We ran DFT (r2SCAN) on orthorhombic VW2B4 [Immm] and found that its maximum local moment m_max is 0.46 Bohr magnetons, its saturation magnetic polarisation Js is 0.00 T, its spin polarization ratio at the Fermi energy (absolute value) is 0.00 % and its FM stabilisation energy against the most favourable competing order is -9 meV per magnetic atom.
We ran DFT (r2SCAN) on orthorhombic YCu2Sb2(010) [Cmcm] and found that its H2O adsorption energy (r2SCAN) is -0.76 eV, its NH3 adsorption energy (r2SCAN) is -0.91 eV and its r²SCAN relative adsorption energy ΔΔE_ads(H2O − NH3) is 0.142 eV.
When trigonal MgGeTeO6 [P-31c] is calculated with r²SCAN+rVV10, the bulk modulus B is 144 GPa.
When monoclinic Ca2DyRuO6 [C2/m] is calculated with r²SCAN+rVV10 (remark: 4f moments left out), the net magnetization is 0.0 μB/atom.
We ran r²SCAN, against HSE06's band edges on interstitial P in La3YO6 [R-3] and found that its donor energy level below the bottom of the conduction band is 2.17 eV, its EA − EV is 3.21 eV and its depth of the defect's deepest level from the nearer band edge is 2.32 eV.
We ran DFT (PBEsol) on tetragonal Ti4AlBi2 [I4/mcm] and found that its density ρ is 7.76 g/cm^3, its ΔE vs. competing phases is 27 meV per atom and its electronic density of states at the Fermi level N(EF) is 1.42 per eV per atom.
We ran DFT (r2SCAN) on triclinic RbCuTe3 [P-1] and found that its net magnetization is 0.0 μB/atom.
We ran DFT (r2SCAN) on orthorhombic TaRuSi [Ima2] and found that its r2SCAN-calculated hydrogen adsorption energy ΔE_H is -0.907 eV.
We ran DFT (r2SCAN) on tetragonal Tb2SnTe [I41/amd] and found that its V/N is 30 Å³/atom.
When a neutral missing Ir atom in tetragonal Y5Ir3 [P4/ncc] is calculated with DFT (r2SCAN), the change in total supercell magnetisation on introducing a vacancy is 0.00 Bohr magnetons.
When spinel LiTi2O4 (element: H) is calculated with DFT (r2SCAN), the average binding energy Eb of H inserted into the lattice voids is -0.40 eV and the volume expansion upon H insertion is 69.7 %.
We ran r²SCAN+rVV10 on the (11-20) surface of Th5RuSb3 [P63/mcm] and found that its work function Φ is 3.7 eV.
When Co2BeSi [P4/mmm] is calculated with DFT (r2SCAN), the shear modulus of elasticity is 128 GPa and the Young's modulus is 325 GPa.
We ran r²SCAN+rVV10 on stannite Ag2CdGeSe4 [I-42m] and found that its V/N is 26 Å³/atom.
When rhombohedral ThHfN2 [R-3m] is calculated with DFT (r2SCAN), the shear modulus of elasticity is 144 GPa and the Young's modulus is 354 GPa.
We ran DFT (r2SCAN) on DyPd2Si2 [I4/mmm] (remark: 4f moments left out) and found that its net magnetization is 0.0 μB/atom.
We ran hybrid DFT (HSE06) on triclinic Cs24Cr7NbO28 [P1] and found that its theoretical band gap is 2.7 eV.
We ran DFT (r2SCAN) on tetragonal La2Mg2GeO7 [P-421m] and found that its theoretical band gap is 4.4 eV.
We ran DFT (PBEsol) on tetragonal Th2Tl [I4/mcm] and found that its bulk modulus B is 75 GPa.
We ran DFT (r2SCAN) on triclinic Al7CrRu8O32 [P-1] and found that its shear modulus of elasticity is 115 GPa and its Young's modulus is 298 GPa.
We ran hybrid DFT (HSE06) on trigonal Cs2KBi2Br9 [P-3m1] and found that its theoretical band gap is 3.1 eV.
When monoclinic AgNbO3 [C2/m] is calculated with r²SCAN+rVV10, the ΔHf is -2.1 eV/atom.
We ran hybrid DFT (HSE06) on monoclinic ordered Hf0.5Zr0.5O2 [P21/c] and found that its theoretical minimum vertical gap between the valence and conduction bands is 5.42 eV, its theoretical electronic band gap Eg with SOC included is 5.41 eV, its density ρ is 7.29 g/cm^3 and its ΔE vs. competing phases is 42 meV per atom.
When Cu2ZnSiTe2Se2 [C2] (face: (1 0 1)) is calculated with a search for surface states (r²SCAN), the theoretical surface band gap is 0.32 eV.
When monoclinic Hf4Zn2O(31-1) [C2/m] is calculated with DFT (r2SCAN), the work function Φ is 4.0 eV.
We ran RPBE on hexagonal WNiP2(10-14) [P63/mmc] and found that its ΔE_H (RPBE) is -0.69 eV.
We ran r²SCAN+rVV10 on monoclinic Ge3AsTe6 [P21/m] and found that its net magnetization is 0.0 μB/atom.
We ran r²SCAN+rVV10 on orthorhombic PbTeSe3 [Pnma] and found that its density ρ is 6.85 g/cm^3, its ΔE vs. competing phases is 7 meV per atom and its E_coh per atom is 3.01 eV/atom.
We ran a search for surface states (r²SCAN) on monoclinic LaYO2(O2) [Cm] and found that its theoretical extent of unoccupied surface states into the band gap is 0.25 eV, its theoretical extent of occupied surface states into the band gap is 0.31 eV and its theoretical total extent of surface states into the band gap is 0.57 eV.
When triclinic Li3Bi5(PO4)6 [P1] is calculated with hybrid DFT (HSE06), the theoretical band gap is 5.7 eV.
When hexagonal SrZnOTe(10-10) [P63mc] is calculated with HSE06, as a correction to r²SCAN+rVV10, the ionization energy of the lowest-energy surface (HSE06) is 4.95 eV and the electron affinity (EA) from the HSE06 hybrid functional is 1.99 eV.
When Li3Ir2Al3 [R3m] is calculated with DFT (r2SCAN), the density ρ is 7.54 g/cm^3, the ΔE vs. competing phases is -2 meV per atom, the E_coh per atom is 4.38 eV/atom and the electronic density of states at the Fermi level N(EF) is 0.31 per eV per atom.